Calculated properties

Compound; Method; Remark; Mean coordination by solid-angle shells; Mean bond length by solid-angle shells [Å]
amorphous Fe68Co22Hf10; DFT (r2SCAN); "a learned potential made the glass; the density missed its lab check"; 12.660; 2.629
amorphous Fe60Y25Si8B7; DFT (r2SCAN); "a learned potential made the glass; the density missed its lab check"; 11.585; 2.792
a-Cu75Zr25; DFT (r2SCAN); "a learned potential made the glass; the density missed its lab check"; 11.963; 2.71